Simulation summary

CaPd₃V₄O₁₂ [R3̄, No. 148] was studied in r2SCAN+U, where its shear modulus G equals 104 GPa, its modulus of elasticity equals 270 GPa, its Poisson ratio (ν) equals 0.30, its density equals 6.15 g/cm^3, its bulk modulus under hydrostatic loading equals 225 GPa and its Ranganathan–Ostoja-Starzewski anisotropy index equals 0.11. Within r2SCAN, TaPt₂Cu₂ [C2/m, No. 12] is found to have a shear modulus G of 80.1 GPa, a modulus of elasticity of 215 GPa, a Poisson ratio (ν) of 0.34, a density of 16.3 g/cm^3, a bulk modulus under hydrostatic loading of 229 GPa and a Ranganathan–Ostoja-Starzewski anisotropy index of 1.0.